First-principles data

r²SCAN-D4//ωB97X-D3(BJ) predicts that the gas-phase electron-impact dissociative ionization e + IrFCl → IrF⁺ + Cl + 2e (remark: not checked against measurements) has a thermochemical threshold energy at 0 K of 13.76 eV.
optB88-vdW//rev-vdW-DF2 predicts that the reaction SiH(CH3)2* → SiHCH3* + CH3* on Ni(111) (remark: the same calculation in rev-vdW-DF2 missed its lab check) has an activation barrier from the adsorbed reactant of 0.65 eV.
RPBE//PBE0-D3(BJ) predicts that the gas-phase reaction Ta(CH3O)5 → Ta(CH3O)3(HCHO) + CH3OH (remark: not checked against measurements) has a reaction enthalpy at 298 K of 137.7 kJ/mol.
harmonic transition-state theory on r²SCAN+rVV10//rev-vdW-DF2 gives the surface reaction CH2CH(O)CHCH_ads → CH2CHO_ads + C2H2_ads over Mo(110) (remark: the same calculation in rev-vdW-DF2 missed its lab check on barriers; the barrier may be too low, as DFT didn't follow the whole path) a log10 of the forward rate constant in s⁻¹ (200 °C) of 9.6, a log10 of the forward rate constant in s⁻¹ (300 °C) of 10.2, a log10 of the forward rate constant in s⁻¹ (400 °C) of 10.6 and a log10 of the backward rate constant in s⁻¹ (300 °C, per site at unit coverages) of -0.4.
ωB97X-D3(BJ) predicts that gaseous ZrEt (name: ethylzirconium) (remark: a ground state's spin is unsure) has a Zr-C distance (center to ligand) of 2.153 Å.
HISS predicts that near-interfacial H_i defect in an a-HfO2/a-In3GaZn2O8 stack (site in a-In3GaZn2O8 at 3.0 Å from interface no. 1, coordinated by 1 O in the +1 state and by 2 O in the -1 state) (remark: one site in one model; shallow levels aren't counted) has a stable charge across the gap of amorphous In3GaZn2O8 of 1 e.
r²SCAN+rVV10 predicts that the band of the bend of SiH bonded to Cl and two Si (the higher in wavenumber of 2 such; one mode per cell) at the reacting site before the step Cl* + H* → HCl(g) (with one atom from each of two neighbouring top atoms that aren't dimerised (SiH-Cl and SiH-H); each site atom also has an outer H) on Si(001)-2×1 with all other surface sites capped by H (cell covering 2.4 square nanometres) (remark: not checked against measurements; this method's intensities are noisy on Si and Ge, and weak ones by twofold or more) has an infrared intensity (per cell, field normal to the surface) of 16 km/mol.
binary-encounter-Bethe (BEB) theory on Hartree-Fock orbitals with an ωB97M-V threshold gives gaseous ZnCpMe (name: (cyclopentadienyl)(methyl)zinc) (remark: not checked against measurements) a total electron-impact ionization cross section at 70 eV of 16.3 Å², a total electron-impact ionization cross section at 100 eV of 16.0 Å², a total electron-impact ionization cross section at 200 eV of 13.0 Å², a total electron-impact ionization cross section at 500 eV of 7.93 Å² and a total electron-impact ionization cross section at 1000 eV of 4.93 Å².
r2SCAN meta-GGA gives the Σ37 (610)[001] symmetric tilt grain boundary in diamond-cubic Ge (remark: not checked against measurements; may depend on the cell's size) a work of separation to the crystal's plain, relaxed faces of 1.74 J/m².
r²SCAN on HSE06 geometries predicts that substitutional Li on the Zn site in monoclinic IGZO (P2/m) (Ga and Zn ordered in rows, charge 0, spin 1/2, about C1 symmetry, nucleus: Ga with 5 O at 1.87 to 2.12 Å, 1.91 Å from the atom with the most spin) (remark: the sign means little, as η is near 1) has a quadrupole coupling eQVzz/h of ⁶⁹Ga of -11.0 MHz.
r²SCAN+rVV10 predicts that the reaction Si-N + HF → Si-F + H-N of one molecule with one Si-N bond in amorphous SiOCN with 11 at.% H (Si40O40N18C10H14 model) (for one 1.75 Å Si–N linkage singled out for a low-lying reaction product, its attacked Si joined to 2 O and 2 N and its outgoing N bridging 3 Si at 125° and 126° to the linkage) (remark: not checked against measurements; the glass is a bond-switching model) has an energy of the molecule beside the bond before it reacts (relative to the free gas and the empty glass) of -0.48 eV.
transition-state theory on r²SCAN+rVV10 predicts that pentanenitrile adsorbed on amorphous HfO2 film surface with an areal OH density of 6.7/nm² (A = 1.19 nm², P = 10 Pa) (remark: not checked against measurements; one patch of a glass that a learned potential made) has a log10 of the equilibrium fractional coverage by the intact molecule, ignoring reactions (250 °C) of -3.1.
r2SCAN meta-GGA gives a Fe interstitial in corundum-type gallium oxide (remark: this charge state isn't settled) a Bader charge of the Fe atom (defect charge +5) of 1.93 e and a Bader charge of the Fe atom (defect charge +2) of 1.37 e.
DD-r²SCAN predicts that substitutional C on the Si site adjacent to a vacant N site in beta-silicon nitride (lowest-energy structure taken separately for each charge) (remark: not checked against measurements) has a lowest principal value of the elastic dipole (positive if it expands the crystal) (charge +1, Fermi level at the valence band top) of -25.8 eV, a middle principal value of the elastic dipole (positive if it expands the crystal) (charge +1, Fermi level at the valence band top) of -23.5 eV and a highest principal value of the elastic dipole (positive if it expands the crystal) (charge +1, Fermi level at the valence band top) of -2.7 eV.
PBEsol + Landauer transport gives the Σ17 (410)[001] symmetric tilt grain boundary in L12 Al3Sc (remark: the same calculation in r2SCAN missed its lab check on pure metals' clean boundaries) a specific resistance of 1.84 fΩ m², a mean electron reflection probability of 51.7 % and a Landauer conductance per area of 0.2808 ×10¹⁵ S/m².
r2SCAN meta-GGA predicts that an O atom (bonded to 2 In and 2 Zn; 2.91 Å from the defect) at an O vacancy (charge +2; the missing O was bonded to 3 In; nearest metals In at 2.5 Å, In at 2.5 Å, In at 2.5 Å, In at 3.3 Å and Zn at 3.4 Å) in non-crystalline In–Ga–Zn oxide with [In]:[Ga]:[Zn] = 2:1:2 (remark: such values missed their lab check; a learned potential made the glass; includes a lasting rearrangement of the glass) has a quadrupole coupling C_Q of ¹⁷O of -1.78 MHz and a field-gradient asymmetry η of 0.06.